Ag2Al2STeSe2 in C2 by PET-OMAD-S (machine-learned potential) → polycrystalline transverse sound velocity 1.943 km/s, Debye temperature from elastic constants 224.0 K
Hf2 La2 O7 in C2/m by HSE → calculated band gap 5.62 eV; vs observed: Hf2 La2 O7 (Fd-3m): band gap 5.6 eV (film, photoconductivity)